First-principles data

r2SCAN meta-GGA gives orthorhombic Al₂La₃Y in #26 an EFG V_zz (Y) of 1.67 ×10²¹ V/m² and an EFG asymmetry parameter η at the Y site of 0.30.
r2SCAN meta-GGA gives tetragonal Ni₉SbV₂ in #123 a Sb 5p orbital occupancy per atom of 3.7 and a Sb 5p-band center vs. E_F (occupied states) of -5.33 eV.
r2SCAN meta-GGA gives Ra2PoO5 in C2/c a ⟨V_Bader⟩(Ra) of 27.5 Å³, a ⟨V_Bader⟩(Po) of 12.3 Å³ and a ⟨V_Bader⟩(O) of 15.4 Å³.
r2SCAN meta-GGA predicts that orthorhombic AuIn₂Pd₂ in #36 has a heat of formation of -0.45 eV atom⁻¹.